[r2SCAN+rVV10] cubic Li3TaSe4 (P-43m): computed Kane energy of the transition across the least direct gap = 0.00 eV
[r²SCAN] cubic BaSnO3 (Pm-3m): computed Kane energy of the transition across the least direct gap = 5.68 eV
[r2SCAN+rVV10] monoclinic ThTiCl8 (C2): computed Kane energy of the transition across the least direct gap = 0.03 eV
[r2SCAN+rVV10] LiGe2N3 (Cmc21): computed Kane energy of the transition across the least direct gap = 3.59 eV
[r2SCAN+D4] Si2OCl2 (C2/m): computed Kane energy of the transition across the least direct gap = 1.44 eV
[r2SCAN+rVV10] triclinic KAuSnS4 (P-1): computed Kane energy of the transition across the least direct gap = 0.01 eV
[r²SCAN] hexagonal LiBa2Mg2N3 (P6_3/mmc), gap: HSE06, wavelength: 589, thickness: 50: computed Kane energy of the transition across the least direct gap = 0.00 eV
[r²SCAN] Ruddlesden–Popper Ba3Zr2O7: computed Kane energy of the transition across the least direct gap = 0.00 eV
[r²SCAN] wolframite indium niobate: computed Kane energy of the transition across the least direct gap = 0.32 eV
[r²SCAN] hexagonal SrZnOS (strontium zinc oxysulfide) (P6_3mc): computed Kane energy of the transition across the least direct gap = 9.13 eV, computed height of the onset of absorption above the band gap = 0.03 eV
[r²SCAN] Ba2CaUO6 (Fm-3m): computed Kane energy of the transition across the least direct gap = 0.00 eV
[r²SCAN] Rb4ZnO3 (P63/mmc), gap: HSE06, wavelength: 589, thickness: 500: computed Kane energy of the transition across the least direct gap = 0.59 eV